Task: estimate the r²SCAN result for a complex of hydrogen with silicon-site nitrogen close to where Si$_{4}$O$_{5}$N$_{2}$ meets (001)-oriented Si (2.1 angstroms inside the silicon from interface 1) (remark: one site in one model; one charge is only metastable; the defect moves or rebonds away from this site; its rebonding leaves an atom further out short of a bond; its depth differs with its charge; the same calculation in HSE06 missed its lab check).
Answer: energy of the -1/-2 charge transition level above the valence-band maximum of silicon 1.24 eV

Task: estimate the LDA + Kubo-Greenwood on PBEsol geometries result for non-crystalline W$_{36}$Si$_{54}$C$_{10}$ (static configuration from a melt quench) (remark: the same calculation in r2SCAN missed its lab check on glasses; glasses richer in Si come out far too low; a learned potential made the glass).
Answer: ρ$_{0}$ 240 μΩ cm